DFT results

With rev-vdW-DF2, we obtain for Mo(cyclo[CCHCHCHCHCH])(C6H6)/Mo(111) a shortest adsorbate-surface Mo-Mo bond length of 2.60 angstrom, a shortest C–Mo bond length between adsorbate and surface of 2.24 angstrom, a shortest H–Mo bond length between adsorbate and surface of 2.08 angstrom, a length of the longest C-C bond within the adsorbed species of 1.48 angstrom and a longest intra-adsorbate Mo-C bond length of 2.49 angstrom.
Calculations on Mo(NH3) adsorbed on the Mo/N-terminated (001) surface of β-Mo2N with rev-vdW-DF2 yield a shortest adsorbate-surface Mo-Mo bond length of 2.53 angstrom, an internal Mo-N bond length of the adsorbate of 2.24 angstrom and an internal N-H bond length of the adsorbate of 1.02 angstrom.